Simulation summary

With DD-r²SCAN, we obtain for C at an interstitial site in alpha-quartz silicon(IV) oxide (space group #154) (minimum-energy configuration at every charge state) (remark: not checked against measurements) a lowest principal value of the elastic dipole (positive if it expands the crystal) (charge 0) of 0.5 eV, a middle principal value of the elastic dipole (positive if it expands the crystal) (charge 0) of 4.5 eV and a highest principal value of the elastic dipole (positive if it expands the crystal) (charge 0) of 7.9 eV.

Calculations on a pair made of a Si-on-Ga substitution and a Li-on-Zn substitution in indium gallium zinc oxide (space group #10) (cation-ordered structure, lowest-energy configuration for each charge state) with HSEsol (remark: not checked against measurements) yield a lowest principal value of the elastic dipole (positive if it expands the crystal) (charge 0) of -9.5 eV, a middle principal value of the elastic dipole (positive if it expands the crystal) (charge 0) of -6.0 eV and a highest principal value of the elastic dipole (positive if it expands the crystal) (charge 0) of -3.4 eV.